DFT results

When an ordered alloy with Y substituting for 1 of 4 Al atoms in AlN (P63mc, #186) (wurtzite structure, neutral Al3YN4 cell of symmetry P3m1, Y fills whole (0001) planes, in tension along [0001], other stresses relaxed) is calculated with DFT-PBEsol, the true stress σ at a tensile strain of 15% is 30.6 GPa, the true stress σ at a tensile strain of 16.2% is 30.2 GPa and the true stress σ at a tensile strain of 17.5% is 27.1 GPa.
When Ir (Fm-3m) (under a constant hydrostatic pressure of 4 GPa, in tension along [100], other stresses relaxed, stress and strain counted from the hydrostatic state) is calculated with DFT (r2SCAN) (remark: past the first instability in r2SCAN), the true stress σ at a tensile strain of 27.5% is 54.1 GPa, the true stress σ at a tensile strain of 30% is 53.3 GPa and the true stress σ at a tensile strain of 32.5% is 51.9 GPa.
When Cu (Fm-3m, #225) (in uniaxial strain normal to (100), lateral lattice held) is calculated with RPBE (remark: past the first instability in r2SCAN), the true stress σ at a tensile strain of 36% is 20.6 GPa and the true stress σ at a tensile strain of 39% is 20.3 GPa.
When an ordered alloy with B substituting for 1 of 32 Si atoms in Si (Fd-3m, #227) (neutral Si31B cell of symmetry I-43m, in tension along [111], other stresses relaxed) is calculated with DFT-PBEsol, the true stress σ at a tensile strain of 15% is 20.0 GPa, the true stress σ at a tensile strain of 17.5% is 21.1 GPa, the true stress σ at a tensile strain of 18.7% is 21.2 GPa, the true stress σ at a tensile strain of 20% is 21.1 GPa and the true stress σ at a tensile strain of 22.5% is 20.6 GPa.
When InP (F-43m, #216) (under a constant hydrostatic tension of 2 GPa, in tension along [100], other stresses relaxed, stress and strain counted from the hydrostatic state) is calculated with DFT-PBEsol, the true stress σ at a tensile strain of 15% is 9.91 GPa, the true stress σ at a tensile strain of 17.5% is 11.5 GPa, the true stress σ at a tensile strain of 20% is 13.0 GPa, the true stress σ at a tensile strain of 22.5% is 14.2 GPa, the true stress σ at a tensile strain of 25% is 15.3 GPa and the true stress σ at a tensile strain of 27.5% is 16.0 GPa.
When an ordered alloy with Cd substituting for 1 of 8 Ga atoms in GaAs (F-43m, #216) (neutral Ga7CdAs8 cell of symmetry F-43m, in tension along [111], other stresses relaxed) is calculated with RPBE, the true stress σ at a tensile strain of 1% is 0.80 GPa, the true stress σ at a tensile strain of 2.5% is 1.98 GPa, the true stress σ at a tensile strain of 5% is 3.94 GPa, the true stress σ at a tensile strain of 7.5% is 5.73 GPa, the true stress σ at a tensile strain of 10% is 7.24 GPa and the true stress σ at a tensile strain of 12.5% is 8.30 GPa.
We ran RPBE on an ordered alloy with Al on 1 of 6 Ga sites in GaN (P63mc) (wurtzite structure, neutral Ga5AlN6 cell of symmetry P31m, in tension along [0001], other stresses relaxed) and found that its true stress σ at a tensile strain of 13.8% is 27.3 GPa and its true stress σ at a tensile strain of 15% is 25.4 GPa.
When C (P63/mmc) (graphitic structure, in tension along [10-10], other stresses relaxed) is calculated with optB88-vdW, the true stress σ at a tensile strain of 1% is 9.91 GPa, the true stress σ at a tensile strain of 2.5% is 23.9 GPa, the true stress σ at a tensile strain of 5% is 44.8 GPa, the true stress σ at a tensile strain of 7.5% is 62.5 GPa, the true stress σ at a tensile strain of 10% is 77.1 GPa and the true stress σ at a tensile strain of 12.5% is 88.7 GPa.